With rev-vdW-DF2//r²SCAN+rVV10, we obtain for the etch step I(g) → I (on its neighbour Ge), with the surface's Ge-Ge parted (the first reaction of I• near the Ge-Ge back bond of (*Ge)GeI3; once the site has reacted with 2 HI) on Ge(111), with one H on each top Ge atom (1.25 nm² cell) (remark: not checked against measurements; without the halogen atom's spin-orbit coupling) an initial-state adsorption energy E_ads (negative values indicate binding) of -0.79 eV. With ωB97M-V//r²SCAN+rVV10, we obtain for the ligand transfer F* + Si(CH3)3(NMe2) → NMe2* + SiF(CH3)3, which hands NMe2 to a top Si atom (originally bonded to 3 N and 1 F) on β-Si3N4(0001) with 6.0 F and 6.0 NH per nm² (1.50 nm² cell) (remark: not checked against measurements) an initial-state adsorption energy E_ads (negative values indicate binding) of -0.57 eV, an energy of the separated products relative to the separated reactants of -0.19 eV, a reaction energy with products still adsorbed, relative to the separated reactants of -0.75 eV and a ΔE_des of the gaseous product of 0.56 eV. With r²SCAN+rVV10, we obtain for the reaction O-H* + CoCp(CO)2 → O-Co(CO)2* + CpH (first ligand exchange) on hydroxylated monoclinic HfO2(-111), with 2.3 terminal OH and 2.3 bridging OH per nm² (1.31 nm² cell) (remark: not checked against measurements) a binding energy before reaction (negative if bound) of -1.06 eV, a reaction energy with both reactants and products at infinite separation of 0.65 eV, a reaction energy for the lowest-energy site found, between separated reactants and separated products of 0.60 eV, an energy change from separated reactants to products still adsorbed on the surface of -0.05 eV and an energy of desorption of the gaseous product of 0.70 eV. With HSE06-D3(BJ)//r²SCAN+rVV10, we obtain for the reaction O-AlMeCl* + H2O → O-AlMe(OH)* + HCl (co-reactant's ligand exchange; following O-H* + AlMe2Cl → O-AlMeCl* + CH4; the grafted Al is bonded to one O and one OH of the surface) on (101)-oriented alpha-cristobalite SiO₂ with a silanol number of 4.9 OH/nm2 (all single silanols) (in-plane supercell area of 1.63 nm²) (remark: not checked against measurements; includes a rearrangement of the surface) an initial-state adsorption energy ΔE_ads (negative if energetically favourable) of -1.11 eV. With HSE06-D3(BJ)//r²SCAN+rVV10 with a ωB97M-V cluster correction, we obtain for the etch step (*Si)3SiCl + Br(g) → (*Si)2SiBrCl + *Si• (Br• breaking the Si-Si back bond) on Si(111) with one Cl bonded to every outermost Si atom (surface area of 1.15 nm² per cell) (remark: not checked against measurements; without the halogen atom's spin-orbit coupling) an initial-state adsorption energy E_ads (negative values indicate binding) of -0.17 eV and an E(product) − E(separated reactants) of 0.53 eV. Calculations on the ligand transfer F* + AlCl(CH3)2 → CH3* + AlFCl(CH3), which hands CH3 to a top In atom (originally bonded to 3 O and 3 F) on fluorinated bixbyite In2O3(111), with 3.4 F per nm² (1.78 nm² cell) with RPBE//r²SCAN+rVV10 (remark: not checked against measurements; the reagent may bind far more strongly at the surface's O) yield an initial-state adsorption energy E_ads (negative values indicate binding) of -1.02 eV.